First-principles data

Task: estimate the PBEsol result for monoclinic C5Nb6 in C2/m, monoclinic (+1.2% biaxial strain in the (001) plane).
Answer: density of states within about 0.4 eV of the Fermi level 0.348 states/eV per atom, energy relative to the unstrained cell 4.854 meV/atom and mean in-plane stress, positive in tension 5.807 GPa

Task: estimate the PBE result for Hf3O8V in Cmmm, orthorhombic (remark: doubtful).
Answer: density of states within about 0.4 eV of the Fermi level 0.204 states/eV per atom and spin polarisation near the Fermi level 99.70 %

Task: estimate the r²SCAN result for Mo2ReS8Ta in P2/m, monoclinic.
Answer: density of states within about 0.4 eV of the Fermi level 0.564 states/eV per atom

Task: estimate the PBEsol result for B2La4N5 in C2/m, monoclinic (-0.8% uniaxial strain along [100]).
Answer: density of states within about 0.4 eV of the Fermi level 0.142 states/eV per atom, energy relative to the unstrained cell 0.674 meV/atom and uniaxial stress, positive in tension -1.831 GPa

Task: estimate the PBE+D3(BJ) result for Mo3S8V in Pmm2, orthorhombic (-0.5% biaxial strain in the (010) plane).
Answer: density of states within about 0.4 eV of the Fermi level 0.244 states/eV per atom, energy relative to the unstrained cell 0.653 meV/atom and mean in-plane stress, positive in tension -1.312 GPa

Q: What does PBEsol give for CMoN5Nb5 in P3m1, trigonal (at 8 GPa)?
A: The density of states within about 0.4 eV of the Fermi level is 0.472 states/eV per atom.

Task: estimate the LDA result for TaNb4CrN6 in P3m1.
Answer: density of states within about 0.4 eV of the Fermi level 0.310 states/eV per atom

Task: estimate the PBE result for Al6BaHfNi4 in P6/mmm, hexagonal (+2.4% biaxial strain in the (0001) plane, other dimensions held).
Answer: density of states within about 0.4 eV of the Fermi level 0.634 states/eV per atom

Q: What does r²SCAN give for Cu3SnO in P-4m2 (remark: doubtful)?
A: The density of states within about 0.4 eV of the Fermi level is 0.463 states/eV per atom.

Q: What does TPSS give for MoN2Ti in P-6, hexagonal (+1.6% biaxial strain in the (0001) plane)?
A: The density of states within about 0.4 eV of the Fermi level is 0.295 states/eV per atom.

Task: estimate the PBE result for CNNb2 in P4/mmm, tetragonal (remark: doubtful).
Answer: density of states within about 0.4 eV of the Fermi level 0.476 states/eV per atom

Task: estimate the PBE+D3(BJ) result for S2Se6TaW3 in Pm, monoclinic (+1.5% uniaxial strain along [001], other dimensions held).
Answer: density of states within about 0.4 eV of the Fermi level 0.255 states/eV per atom, energy relative to the unstrained cell 0.755 meV/atom and uniaxial stress, positive in tension 0.973 GPa

Task: estimate the r2SCAN+SOC result for Al4As4BiIn2P in P3m1, trigonal (at 3 GPa).
Answer: density of states within about 0.4 eV of the Fermi level 0.122 states/eV per atom

Task: estimate the vdW-DF-C09 result for I in Fmmm, orthorhombic (at 2 GPa).
Answer: density of states within about 0.4 eV of the Fermi level 0.640 states/eV per atom

Task: estimate the r2SCAN+rVV10 result for Fe2W in P6_3/mmc, hexagonal.
Answer: density of states within about 0.4 eV of the Fermi level 0.934 states/eV per atom and largest spin moment on one atom 2.410 μB

Q: What does rev-vdW-DF2 give for MnNbS4 in Amm2 (+1.6% biaxial strain in the (100) plane) (remark: doubtful)?
A: The density of states within about 0.4 eV of the Fermi level is 0.483 states/eV per atom and the energy relative to the unstrained cell is 4.278 meV/atom.